[SCAN+rVV10] ordered SiSe₀.₅S₁.₅ [No. 4]: conduction-band effective mass = 0.57 m0
[TPSS] strontium lead fluoride (SrPbF₆) [No. 148]: conduction-band effective mass = 0.71 m0
[optB88-vdW] PbCd₂SSe₂ [No. 164] (remark: doubtful: the gap is so narrow that the bands may be inverted): conduction-band effective mass = 0.19 m0
[r²SCAN] Ba2ScBiO6 [R-3] (remark: doubtful): conduction-band effective mass = 0.53 m0
[GGA-PBEsol] gold cadmium iodide (Au₂CdI₄) [No. 111]: conduction-band effective mass = 0.15 m0
[GGA-PBEsol] cesium cadmium arsenide (CsCdAs) [No. 12]: conduction-band effective mass = 0.16 m0
[HSEsol] Al₅P₂As₂N [No. 160]: conduction-band effective mass = 0.21 m0
[r²SCAN] CdAlSbSe [No. 160]: conduction-band effective mass = 0.12 m0
[GGA-PBEsol] Mg2Cd2SeS3 [Imm2] (remark: doubtful): conduction-band effective mass = 0.30 m0
[LDA] Zn₄Pb₂Se₄TeS [No. 8] (remark: doubtful): conduction-band effective mass = 0.32 m0
[HSE06] NaGaSe₂O₈ [No. 12]: conduction-band effective mass = 0.50 m0
[HSE06+D3(BJ)] In₄TeSeS₂ [No. 8]: conduction-band effective mass = 0.15 m0
[rVV10] lithium scandium iodide (LiScI₄) [No. 10] (remark: doubtful): conduction-band effective mass = 0.97 m0
[r²SCAN] ZnIn6SiN8 [P-42m] (remark: doubtful: the gap is so narrow that the bands may be inverted): conduction-band effective mass = 0.04 m0
[AM05] SrBaO4 [C2/m]: conduction-band effective mass = 0.59 m0
[GGA-PBEsol] RbSbTe2 [R3m]: conduction-band effective mass = 0.13 m0
[r²SCAN] NaSbSe3 [C2/m]: conduction-band effective mass = 0.26 m0
[GGA-PBEsol] lead mercury selenide (PbHg₄Se₅) [No. 44]: conduction-band effective mass = 0.31 m0
[GGA-PBEsol] CdB₂PbO₆ [No. 148]: conduction-band effective mass = 0.48 m0
[GGA-PBEsol] magnesium zirconium oxide (Mg₂ZrO₄) [No. 74]: conduction-band effective mass = 1.13 m0
[GGA-PBEsol] indium gallium aluminum phosphide (In₃Ga₂AlP₆) [No. 21]: conduction-band effective mass = 0.11 m0
[HSE06] GaAl₂NP₂ [No. 8]: conduction-band effective mass = 0.36 m0
[GGA-PBEsol] cesium potassium telluride (CsKTe) [No. 216]: conduction-band effective mass = 0.31 m0
[GAM] ordered Mg₀.₆Zn₀.₄O [No. 166]: conduction-band effective mass = 0.29 m0
[PBEsol+D3(BJ)] gallium sulfide (Ga₂S₅) [No. 87]: conduction-band effective mass = 0.30 m0
[TASK] CaBeSi [F-43m]: conduction-band effective mass = 0.39 m0
[HSE06] copper mercury scandium telluride (CuHg₂ScTe₄) [No. 8]: conduction-band effective mass = 0.12 m0
[r2SCAN+D4] BeCu2Br4 [I-42m]: conduction-band effective mass = 0.28 m0
[r2SCAN+D4] magnesium cadmium mercury sulfide (MgCd₂HgS₄) [No. 121]: conduction-band effective mass = 0.18 m0
[N12] Ca2Mg2PAsI2 [P2/m]: conduction-band effective mass = 0.29 m0
[GGA-PBEsol] AgLiCdSiS₄ [No. 82]: conduction-band effective mass = 0.25 m0
[HLE17] ScTiNO₂ [No. 24]: conduction-band effective mass = 0.90 m0